Computed values

We ran ωB97X-D3(BJ) on gaseous W(CO)4(N2)⁺ (doublet, cation of: tetracarbonyl(dinitrogen)tungsten) and found that its maximum C–W–N valence angle is 176 deg.
We ran ωB97X-D3(BJ) on gaseous W(CO)4(NCMe)⁻ (doublet, anion of: (acetonitrile)tetracarbonyltungsten) and found that its maximum C–W–N valence angle is 172 deg.
When gaseous W(CO)5(NCMe)⁺ (doublet, cation of: (acetonitrile)pentacarbonyltungsten) is calculated with ωB97X-D3(BJ), the maximum C–W–N valence angle is 180 deg.